DFT results

crystal; symmetry; system; theory; remark; result
In2Al2N3Sb; Pm, no. 6; point defect O_N (site 3 of 6), 1 in 12; DFT-r2SCAN; -; DOS near E_F (about ±0.4 eV) 0.114 states/eV per atom
MoP2; Cmc21, no. 36; point defect Pd_Mo, 1 in 12; DFT-PBEsol; -; DOS near E_F (about ±0.4 eV) 0.223 states/eV per atom
Ti5MnRh4(101) slab; P4/mmm, no. 123; 5.8 Å film; MACE-MPA-0 (machine-learned potential); -; surface formation energy 2.32 J/m^2
Y4InSnC2(11-20) slab; P-6m2, no. 187; 8.9 Å film; DFT-r2SCAN; doubtful; DOS near E_F (about ±0.2 eV) 0.451 states/eV per atom
VMo2NbS8; Cm, no. 8; point defect S_Mo^× (site 2 of 2), 24-atom cell; HSE06+D3(BJ); -; DOS near E_F (about ±0.4 eV) 0.244 states/eV per atom
2H-YCuO2; P63/mmc, no. 194; point defect Mn_Cu, 1 in 8; DFT-r2SCAN; -; substitution energy E_sub -0.42 eV
Ca2Zn7Cu5Ge4; Fmm2; -; N12; doubtful: it includes the strain energy of another functional's geometry; E_form -0.19 eV atom⁻¹
Ba4Sr4Si3Ge; P-43m, no. 215; -; DFT-PBEsol; -; V/N 38.7 A^3/atom